{"formula": "thallium copper manganese selenide TlCuMnSe₂", "sg": "I4̄m2", "case": "indium replacing manganese, 1/5 substitution", "xc": "r²SCAN", "remark": "not the ground state", "a [Å]": 4.097, "lattice parameter c [Å]": 14.08, "average bond length at the dopant site (8 nearest neighbors) [Å]": 2.825, "ΔV_atom/V_atom [%]": 1.972}
{"formula": "intermetallic NiCu₇Zn₄", "sg": "P1̄", "case": "gold replacing copper (next to 7 Cu, 2 Ni and 3 Zn), 1/14 substitution", "xc": "r²SCAN", "a [Å]": 4.523, "unit-cell edge length b [Å]": 5.154, "lattice parameter c [Å]": 6.818, "average bond length at the dopant site (12 nearest neighbors) [Å]": 2.635, "ΔV_atom/V_atom [%]": 2.418}
{"formula": "Ca2Pd3AuAl4", "sg": "P-4m2", "case": "Zr substituting for Ca, 1 in 8", "xc": "r²SCAN", "a [Å]": 4.312, "lattice parameter c [Å]": 10.20, "average bond length at the dopant site (16 nearest neighbors) [Å]": 3.270, "ΔV_atom/V_atom [%]": -1.607}
{"formula": "intermetallic Zr₂MoAu", "sg": "P4/mmm", "xc": "r²SCAN", "a [Å]": 3.415, "lattice parameter c [Å]": 6.583}
{"formula": "intermetallic Ag₄Zn₅", "sg": "I4/mmm", "xc": "r²SCAN", "a [Å]": 8.260, "lattice parameter c [Å]": 4.074, "mass density [g/cm³]": 9.061, "mean nearest-neighbour (NN) spacing [Å]": 2.678, "closest atom–atom distance [Å]": 2.660}
{"formula": "Ga₂MgS₂Se₂", "sg": "P1", "xc": "HSE", "a [Å]": 5.645, "unit-cell edge length b [Å]": 5.677, "lattice parameter c [Å]": 6.556, "mass density [g/cm³]": 3.794, "mean nearest-neighbour (NN) spacing [Å]": 2.351, "average distance from Ga to its 4 nearest neighbors [Å]": 2.354}
{"formula": "W₃TaGeSi₇", "sg": "P4mm", "xc": "r²SCAN", "a [Å]": 4.580, "lattice parameter c [Å]": 7.934}
{"formula": "Hg3STe2", "sg": "Cm", "xc": "r²SCAN", "a [Å]": 7.766, "unit-cell edge length b [Å]": 13.55, "lattice parameter c [Å]": 4.507, "mass density [g/cm³]": 7.643, "mean nearest-neighbour (NN) spacing [Å]": 2.665, "average distance from S to its 4 nearest neighbors [Å]": 2.607}
{"formula": "Sn₅Ge₅Si₆", "sg": "P1", "case": "aluminum replacing tin (site 1 of 5), 1/10 substitution", "xc": "r²SCAN", "a [Å]": 4.059, "unit-cell edge length b [Å]": 7.212, "lattice parameter c [Å]": 14.19, "average bond length at the dopant site (4 nearest neighbors) [Å]": 2.495, "ΔV_atom/V_atom [%]": -1.445}
{"formula": "vanadium carbide VC", "sg": "P6̄m2", "xc": "r²SCAN", "a [Å]": 2.838, "lattice parameter c [Å]": 2.664, "mass density [g/cm³]": 5.625, "mean nearest-neighbour (NN) spacing [Å]": 2.112, "average distance from V to its 6 nearest neighbors [Å]": 2.112, "measured": "VC (cubic, Fm-3m): density = 5.71 g/cm³ (theoretical (fully dense))"}
{"formula": "molybdenum cobalt silicide MoCo₂Si₃", "sg": "R3m", "xc": "r²SCAN", "a [Å]": 3.810, "lattice parameter c [Å]": 19.00, "mass density [g/cm³]": 6.215, "mean nearest-neighbour (NN) spacing [Å]": 2.322, "average distance from Co to its 8 nearest neighbors [Å]": 2.348}
{"formula": "HfGeO₄", "sg": "P4̄2₁m", "xc": "r²SCAN", "a [Å]": 4.618, "lattice parameter c [Å]": 6.137}
{"formula": "HgGeF₆", "sg": "R3̄", "xc": "r²SCAN", "a [Å]": 5.108, "lattice parameter c [Å]": 14.23}
{"formula": "Sn₄Ge₃Si₅", "sg": "Pm", "case": "magnesium replacing tin (next to 2 Si and 2 Sn), 1/8 substitution", "xc": "r²SCAN", "remark": "doubtful: the k-mesh, or the interpolation on it, may be too coarse", "a [Å]": 7.176, "average bond length at the dopant site (4 nearest neighbors) [Å]": 2.655, "ΔV_atom/V_atom [%]": -1.315}
{"formula": "hafnium titanium nitride Hf₃Ti₂N₅", "sg": "I4/mmm", "xc": "r²SCAN", "a [Å]": 3.131, "lattice parameter c [Å]": 22.21}
{"formula": "epsilon-Fe₂N", "sg": "P3̄1m", "case": "carbon replacing nitrogen (site 1 of 2), 1/9 substitution", "xc": "r²SCAN", "a [Å]": 4.941, "lattice parameter c [Å]": 4.402, "average bond length at the dopant site (6 nearest neighbors) [Å]": 1.971, "ΔV_atom/V_atom [%]": -1.090}
{"formula": "sodium lutetium chloride Na₃LuCl₆", "sg": "R3̄", "xc": "r²SCAN", "a [Å]": 6.968, "lattice parameter c [Å]": 18.37}
{"formula": "SO3", "sg": "P21/c", "case": "Sn substituting for S, 1 in 8", "xc": "r2SCAN+D3(BJ)", "a [Å]": 5.714, "unit-cell edge length b [Å]": 4.186, "lattice parameter c [Å]": 9.169, "average bond length at the dopant site (2 nearest neighbors) [Å]": 1.932, "ΔV_atom/V_atom [%]": -0.475}
{"formula": "Zr₂HfSe₃Te₃", "sg": "Cm", "xc": "r2SCAN+D3(BJ)", "a [Å]": 14.62, "unit-cell edge length b [Å]": 3.860, "lattice parameter c [Å]": 9.523, "mass density [g/cm³]": 6.367, "mean nearest-neighbour (NN) spacing [Å]": 2.741, "conventional unit cell angle β [deg]": 107.9}
{"formula": "intermetallic MgZr₃Ru₂", "sg": "P4/mmm", "xc": "r²SCAN", "a [Å]": 3.300, "lattice parameter c [Å]": 10.28, "mass density [g/cm³]": 7.424, "mean nearest-neighbour (NN) spacing [Å]": 2.857, "average distance from Zr to its 4 nearest neighbors [Å]": 2.828}
{"formula": "rubidium potassium gold sulfide RbKAu₂S₂", "sg": "Amm2", "case": "silver replacing gold, Ag doping level: 12.5%", "xc": "HSE", "a [Å]": 6.802, "unit-cell edge length b [Å]": 6.563, "lattice parameter c [Å]": 8.115, "average bond length at the dopant site (2 nearest neighbors) [Å]": 2.361, "ΔV_atom/V_atom [%]": -0.882}
{"formula": "intermetallic Y₃NiZn₂Al₃", "sg": "P6̄2m", "xc": "r²SCAN", "a [Å]": 6.981, "lattice parameter c [Å]": 4.157, "mass density [g/cm³]": 5.085, "mean nearest-neighbour (NN) spacing [Å]": 2.719, "closest atom–atom distance [Å]": 2.616}
{"formula": "A15 V3Ir", "sg": "Pm-3n", "case": "Pb substituting for Ir, 12.5% Pb", "xc": "r²SCAN", "a [Å]": 4.786, "average bond length at the dopant site (12 nearest neighbors) [Å]": 2.765, "ΔV_atom/V_atom [%]": 1.890}
{"formula": "2H-MoTe2", "sg": "P63/mmc", "case": "Sn substituting for Mo, 1 in 8", "xc": "r2SCAN+rVV10", "a [Å]": 3.553, "lattice parameter c [Å]": 14.51, "average bond length at the dopant site (6 nearest neighbors) [Å]": 2.979, "ΔV_atom/V_atom [%]": 3.694}
{"formula": "InAl3N4", "sg": "P21", "case": "C substituting for N (site 1 of 4), 1 in 16", "xc": "HSE", "a [Å]": 5.600, "unit-cell edge length b [Å]": 5.134, "lattice parameter c [Å]": 6.453, "average bond length at the dopant site (4 nearest neighbors) [Å]": 2.015, "ΔV_atom/V_atom [%]": 1.183}
{"formula": "hafnium indium nitride Hf₃InN₂", "sg": "P6₃/mmc", "case": "iron replacing indium, 1/6 substitution", "xc": "r²SCAN", "a [Å]": 3.199, "lattice parameter c [Å]": 20.07, "average bond length at the dopant site (12 nearest neighbors) [Å]": 3.087, "ΔV_atom/V_atom [%]": -1.025}
{"formula": "Al₃PAs₂", "sg": "Imm2", "xc": "r²SCAN", "a [Å]": 3.965, "unit-cell edge length b [Å]": 11.89, "lattice parameter c [Å]": 5.606, "mass density [g/cm³]": 3.288, "mean nearest-neighbour (NN) spacing [Å]": 2.401, "closest atom–atom distance [Å]": 2.374}
{"formula": "ilmenite SnCdO₃", "case": "bismuth replacing tin, 1/8 substitution", "xc": "r²SCAN", "a [Å]": 5.519, "lattice parameter c [Å]": 15.02, "average bond length at the dopant site (6 nearest neighbors) [Å]": 2.225, "ΔV_atom/V_atom [%]": 1.562}
{"formula": "palladium telluride PdTe₂", "sg": "P3̄m1", "case": "iridium replacing palladium, 1/9 substitution", "xc": "r²SCAN", "a [Å]": 4.061, "lattice parameter c [Å]": 5.234, "average bond length at the dopant site (6 nearest neighbors) [Å]": 2.652, "ΔV_atom/V_atom [%]": -0.167}
{"formula": "BiAsSe₃", "case": "ultrathin sheet", "xc": "GGA-PBEsol", "a [Å]": 3.920, "thickness between the outermost atoms [Å]": 6.720}
{"formula": "indium gallium aluminum arsenide In₃Ga₂Al₂As₇", "sg": "I4̄m2", "case": "zinc replacing aluminum, 1/4 substitution", "xc": "r²SCAN", "a [Å]": 4.130, "lattice parameter c [Å]": 41.18, "average bond length at the dopant site (4 nearest neighbors) [Å]": 2.460, "ΔV_atom/V_atom [%]": -0.205}
{"formula": "HgZn3Te4", "sg": "Cm", "xc": "HSE", "a [Å]": 14.65, "unit-cell edge length b [Å]": 4.416, "lattice parameter c [Å]": 7.657, "mass density [g/cm³]": 6.176, "mean nearest-neighbour (NN) spacing [Å]": 2.678, "conventional unit cell angle β [deg]": 99.94}